First-principles data

We ran PET-OMat-S (machine-learned potential) on tetragonal Ta2WMo3 (P4/mmm, #123) (remark: without LO-TO splitting) and found that its ω_max(Γ) is 244 cm-1.
When trigonal MgLaPt2P2 (P-3m1, #164) is calculated with N12 (remark: without LO-TO splitting), the ω_max(Γ) is 318 cm-1.
When monoclinic Ge2Si3C3 (Pm, #6) is calculated with r2SCAN (remark: without LO-TO splitting), the ω_max(Γ) is 883 cm-1.
When rhombohedral GaSF (R3m, #160) (at a pressure of 4 GPa) is calculated with HSE06+D3 (remark: without LO-TO splitting), the ω_max(Γ) is 645 cm-1.
When tetragonal ScHf4N4 (I4/m, #87) is calculated with PBEsol (remark: without LO-TO splitting), the ω_max(Γ) is 563 cm-1.
We ran PBEsol on GeSi2 (C2/m) (remark: without LO-TO splitting) and found that its ω_max(Γ) is 499 cm-1.
When rhombohedral C3S (R3m, #160) is calculated with PET-OMAD-S+D3(BJ) (machine-learned potential) (remark: without LO-TO splitting), the ω_max(Γ) is 958 cm-1.
When monoclinic Ga2B2AsBi3 (C2, #5) is calculated with PBEsol (remark: without LO-TO splitting), the ω_max(Γ) is 554 cm-1.
When cubic La3AlO (Pm-3m, #221) (under +2.25% shear between [110] and [001]) is calculated with PET-MAD-S 1.6 (machine-learned potential) (remark: without LO-TO splitting), the ω_max(Γ) is 324 cm-1.
We ran PBEsol on monoclinic SnGeSTe (Cm, #8) (remark: without LO-TO splitting) and found that its ω_max(Γ) is 231 cm-1.
We ran AM05 on tetragonal Li2ScGaSe4 (I-4, #82) (remark: without LO-TO splitting) and found that its ω_max(Γ) is 329 cm-1.
We ran PET-OMAD-S (machine-learned potential) on RuAl2 (Cmcm) (remark: without LO-TO splitting) and found that its ω_max(Γ) is 459 cm-1.
We ran Stillinger-Weber (force field) on trigonal CdZn5S4Se2 (P3m1, #156) (remark: without LO-TO splitting) and found that its ω_max(Γ) is 455 cm-1.
When monoclinic TaAu5 (C2/m, #12) (at a pressure of 12 GPa) is calculated with PBEsol (remark: without LO-TO splitting), the ω_max(Γ) is 183 cm-1.
When tetragonal TaGaP (P4/nmm, #129) is calculated with r2SCAN (remark: without LO-TO splitting), the ω_max(Γ) is 332 cm-1.
We ran HSE06 on monoclinic In2GaAlP3Sb (Cm, #8) (ε_biax = +2% in the (001) plane) (remark: without LO-TO splitting) and found that its ω_max(Γ) is 374 cm-1.
We ran PBEsol on tetragonal YLuV2Se8 (I-4, #82) (ε_biax = +0.75% in the (001) plane) (remark: without LO-TO splitting) and found that its ω_max(Γ) is 337 cm-1.
When ZnFeSb (P4/nmm) is calculated with PET-OMat-S (machine-learned potential) (remark: without LO-TO splitting), the ω_max(Γ) is 261 cm-1.
When SrCa2LaRu (P4/mmm) is calculated with HSE06 (remark: without LO-TO splitting), the ω_max(Γ) is 182 cm-1.
We ran PBEsol on rhombohedral CaLuS2 (R-3m, #166) (remark: without LO-TO splitting) and found that its ω_max(Γ) is 300 cm-1.
We ran HSE06 on tetragonal TaVCrRu (P4mm, #99) (remark: without LO-TO splitting) and found that its ω_max(Γ) is 366 cm-1.
We ran SevenNet-l3i5 (machine-learned potential) on CaHOF (R3m) (+0.8% biaxial strain in the (0001) plane) (remark: without LO-TO splitting) and found that its ω_max(Γ) is 3512 cm-1.
We ran rVV10 on ZnAsSe2S (P-1) (remark: without LO-TO splitting) and found that its ω_max(Γ) is 367 cm-1.
We ran PBEsol on tetragonal Zr2AuZn (P4mm, #99) (remark: without LO-TO splitting) and found that its ω_max(Γ) is 217 cm-1.
We ran r2SCAN on tetragonal CaZnGa2Al (I-4m2, #119) (ε_biax = +3% in the (001) plane) (remark: without LO-TO splitting) and found that its ω_max(Γ) is 269 cm-1.
When trigonal Pb5CdS6 (P-3m1, #164) is calculated with PBEsol (remark: without LO-TO splitting), the ω_max(Γ) is 239 cm-1.
When hexagonal ZrNi2Ag3 (P6/mmm, #191) is calculated with HSE06 (remark: without LO-TO splitting), the ω_max(Γ) is 324 cm-1.
When rhombohedral Ta2PtCu3 (R-3m, #166) is calculated with PBEsol (remark: without LO-TO splitting), the ω_max(Γ) is 354 cm-1.
We ran PBEsol on tetragonal Nb2PtPd (P4/mmm, #123) (remark: without LO-TO splitting) and found that its ω_max(Γ) is 245 cm-1.
When trigonal Ta2Sn2S7Se (P3m1, #156) (+1.5% strain along [11-20], no Poisson relaxation) is calculated with rVV10 (remark: without LO-TO splitting), the ω_max(Γ) is 350 cm-1.
When Zn2BC2 (I4/mmm) is calculated with PET-OMat-S (machine-learned potential) (remark: without LO-TO splitting), the ω_max(Γ) is 1475 cm-1.
We ran MACE-MPA-0+D3(BJ) (machine-learned potential) on orthorhombic Hf2N2Se (Immm, #71) (remark: without LO-TO splitting) and found that its ω_max(Γ) is 532 cm-1.